{"compound": "rhombohedral InAlAsSb", "space_group": "R3m, no. 160", "method": "PBE+D3(BJ)", "minimum optical phonon frequency ω_min at the Γ point (imaginary modes negative) [cm⁻¹]": 44.84}
{"compound": "GeSc2Se2Te2", "system": "2D slab", "method": "PET-OMat-S (machine-learned potential)", "minimum optical phonon frequency ω_min at the Γ point (imaginary modes negative) [cm⁻¹]": 18.02}